Simulation summary

Compound, Symmetry, Case, Method, "Resistivity times mean free path, ρλ (in the basal plane) [10⁻¹⁶ Ω m²]", "Resistivity times mean free path, ρλ (along c) [10⁻¹⁶ Ω m²]"
MgIn, R3̄m, -, DFT-PBEsol, 8.597, 10.79
TiZrC2, R-3m, -, DFT-PBE, 28.73, 23.19
PtCu, I4₁/amd, -, DFT-PBE, 14.37, 10.96
hcp Zr, -, -, DFT-PBEsol, 14.96, 9.375
NiMo, P4/mmm, -, DFT-PBE, 4.893, 7.536
Li2Ag, P6/mmm, on the lattice of Li2Pt, WC, 9.107, 8.884
AgBi, P4/mmm, -, DFT-PBEsol, 8.967, 11.94
ScAg₂, I4/mmm, -, DFT-PBE, 16.26, 16.25